Calculated properties

When LaPt₂GeSi (Pmm2) is calculated with DFT (PBEsol), the energy of formation is -1.08 eV/atom.
We ran DFT (PBE) on AlGaPAs (Cm) and found that its energy of formation is -0.46 eV/atom.
We ran DFT (PBE) on La4Te3SO4 (Cm) and found that its energy of formation is -2.46 eV/atom.
We ran DFT (PBE) on Mg3CdO4 (C2/m) and found that its energy of formation is -2.24 eV/atom.
When MnNiAs₂O₆ (R3m) is calculated with DFT (PBEsol), the energy of formation is -1.20 eV/atom.
We ran MACE-MPA-0 (machine-learned potential) on ferroelectric lithium tantalate (R3c) and found that its energy of formation is -2.88 eV/atom. Experimentally, LiTaO3 (R3c) has a formation enthalpy of -2.9418 eV/atom (hexagonal, 298 K).
We ran r2SCAN+D3(BJ) on cubic Rb₃Bi (remark: doubtful: it includes the strain energy of another functional's geometry) and found that its energy of formation is -0.49 eV/atom.
When Sc₃Ta₃Al₂N₂ (Amm2) is calculated with DFT (PBEsol), the energy of formation is -0.86 eV/atom.
We ran PBE+D3(BJ) on a free-standing 2D crystal of HfSnS₂Se₂ (Pm) (1 monolayer) and found that its energy of formation is -0.85 eV/atom.
We ran PET-MAD-S 1.6 (machine-learned potential) on Ti6GaAl5 (C2/m) and found that its energy of formation is -0.48 eV/atom.
We ran DFT (LDA) on In₃Ga₃Se₂Te₄ (Cm) (remark: doubtful: it includes the strain energy of another functional's geometry) and found that its energy of formation is -0.36 eV/atom.
We ran DFT (PBE) on ScBi₂SbTe₆ (Cm) (remark: doubtful: it includes the strain energy of another functional's geometry) and found that its energy of formation is -0.43 eV/atom.